Calculated properties

Mo₂P₃V (R32) was studied in PET-OMAD-S (machine-learned potential), where its Hill-averaged shear modulus G_H equals 121.9 GPa, its Hill-averaged Young's modulus equals 305.3 GPa, its highest zone-center phonon frequency of the computed cell equals 419.3 cm⁻¹, its mixing energy relative to MoP and VP in the P6̄m2 structure equals -12.71 meV/atom, its Poisson's ratio (Hill) equals 0.253 and its longitudinal sound speed in the polycrystalline material equals 7.366 km s⁻¹.
Within LDA, CaCoH₆Na (F4̄3m) is found to have a Hill-averaged shear modulus G_H of 35.69 GPa, a Hill-averaged Young's modulus of 87.04 GPa, an elastic stiffness coefficient c11 of 98.40 GPa, an elastic stiffness coefficient c12 of 28.35 GPa and an elastic stiffness coefficient c44 of 36.14 GPa.
Within PET-MAD-S 1.6 (machine-learned potential), C₄HfSi₃ (P4̄m2) (remark: doubtful: the cell is unstable against strain in DFT) is found to have a Hill-averaged shear modulus G_H of 80.08 GPa, a Hill-averaged Young's modulus of 211.1 GPa, an elastic stiffness coefficient c11 of 421.8 GPa, an elastic stiffness coefficient c12 of 33.68 GPa, an elastic stiffness coefficient c13 of 128.5 GPa and an elastic stiffness coefficient c33 of 318.0 GPa.
LuSc2InN4 (I4/mmm) was studied in PBEsol, where its Hill-averaged shear modulus G_H equals 132.5 GPa, its Hill-averaged Young's modulus equals 324.2 GPa, its elastic stiffness coefficient c11 equals 361.5 GPa, its elastic stiffness coefficient c12 equals 105.8 GPa and its elastic stiffness coefficient c13 equals 117.8 GPa.
Within SevenNet-0 (machine-learned potential), Ba3Sc4O9 (R-3m) is found to have a Hill-averaged shear modulus G_H of 60.96 GPa, a Hill-averaged Young's modulus of 156.2 GPa, an elastic stiffness coefficient c11 of 223.5 GPa, an elastic stiffness coefficient c12 of 77.91 GPa, an elastic stiffness coefficient c13 of 54.56 GPa and an elastic stiffness coefficient c33 of 249.6 GPa.
AsBaIrO₆ (P312) was studied in MACE-MPA-0+D3(BJ) (machine-learned potential), where its Hill-averaged shear modulus G_H equals 34.79 GPa, its Hill-averaged Young's modulus equals 93.12 GPa, its elastic stiffness coefficient c11 equals 175.9 GPa, its elastic stiffness coefficient c12 equals 94.72 GPa, its elastic stiffness coefficient c13 equals 59.24 GPa and its elastic stiffness coefficient c33 equals 118.2 GPa.
ZnHgSe2 (Cm) was studied in PET-OMat-S+D3(BJ) (machine-learned potential), where its Hill-averaged shear modulus G_H equals 17.94 GPa, its Hill-averaged Young's modulus equals 48.40 GPa, its highest zone-center phonon frequency of the computed cell equals 208.1 cm⁻¹, its mixing energy relative to ZnSe and HgSe in the P63mc structure equals 20.27 meV/atom, its Poisson's ratio (Hill) equals 0.349 and its longitudinal sound speed in the polycrystalline material equals 3.374 km s⁻¹.
Within rVV10, BaGe₄Sb₄Sr (P2/m) is found to have a Hill-averaged shear modulus G_H of 21.03 GPa, a Hill-averaged Young's modulus of 52.86 GPa and a Poisson's ratio (Hill) of 0.257.
Au₂NbTa (P4/mmm) was studied in PBEsol, where its Hill-averaged shear modulus G_H equals 75.64 GPa, its Hill-averaged Young's modulus equals 202.5 GPa, its elastic stiffness coefficient c11 equals 256.3 GPa, its elastic stiffness coefficient c12 equals 171.6 GPa, its elastic stiffness coefficient c13 equals 186.6 GPa and its elastic stiffness coefficient c33 equals 292.2 GPa.
YZrB4 (P6/mmm) (1 + 1 superlattice) was studied in MACE-MPA-0 (machine-learned potential), where its Hill-averaged shear modulus G_H equals 184.6 GPa, its Hill-averaged Young's modulus equals 434.4 GPa, its elastic stiffness coefficient c11 equals 483.1 GPa, its elastic stiffness coefficient c12 equals 74.97 GPa, its elastic stiffness coefficient c13 equals 126.3 GPa and its elastic stiffness coefficient c33 equals 395.9 GPa.
Cs₂F₆GaRb (C2/m) was studied in PBEsol, where its Hill-averaged shear modulus G_H equals 14.35 GPa, its Hill-averaged Young's modulus equals 38.11 GPa, its highest zone-center phonon frequency of the computed cell equals 514.4 cm⁻¹, its mixing energy relative to Rb₃GaF₆ and Cs₃GaF₆ in the P1̄ structure equals -20.90 meV/atom, its Poisson's ratio (Hill) equals 0.328 and its longitudinal sound speed in the polycrystalline material equals 3.464 km s⁻¹.
Cs2AuCl (Cmcm) was studied in LDA, where its Hill-averaged shear modulus G_H equals 8.84 GPa, its Hill-averaged Young's modulus equals 23.16 GPa, its Poisson's ratio (Hill) equals 0.310, its longitudinal sound speed in the polycrystalline material equals 2.384 km s⁻¹ and its transverse wave speed c_T in a polycrystalline solid equals 1.250 km s⁻¹.
Au₄ScSn (P6/mmm) was studied in PET-OMat-S (machine-learned potential), where its Hill-averaged shear modulus G_H equals 7.45 GPa, its Hill-averaged Young's modulus equals 21.77 GPa, its elastic stiffness coefficient c11 equals 131.1 GPa, its elastic stiffness coefficient c12 equals 126.5 GPa, its elastic stiffness coefficient c13 equals 65.09 GPa and its elastic stiffness coefficient c33 equals 100.4 GPa.
AlInP₂ (Pmm2) was studied in r²SCAN, where its Hill-averaged shear modulus G_H equals 42.17 GPa, its Hill-averaged Young's modulus equals 107.5 GPa, its Poisson's ratio (Hill) equals 0.275, its empirically estimated Vickers hardness equals 6.368 GPa and its longitudinal sound speed in the polycrystalline material equals 6.065 km s⁻¹.
Within MACE-MPA-0 (machine-learned potential), NbSc₂Zn (P4/mmm) is found to have a Hill-averaged shear modulus G_H of 32.45 GPa, a Hill-averaged Young's modulus of 86.22 GPa, an elastic stiffness coefficient c11 of 128.0 GPa, an elastic stiffness coefficient c12 of 46.90 GPa, an elastic stiffness coefficient c13 of 75.87 GPa and an elastic stiffness coefficient c33 of 100.3 GPa.
AgIrCu (P4/nmm) was studied in PET-OMat-S (machine-learned potential), where its Hill-averaged shear modulus G_H equals 48.71 GPa, its Hill-averaged Young's modulus equals 132.9 GPa, its elastic stiffness coefficient c11 equals 247.1 GPa, its elastic stiffness coefficient c12 equals 114.9 GPa, its elastic stiffness coefficient c13 equals 145.3 GPa and its elastic stiffness coefficient c33 equals 173.6 GPa.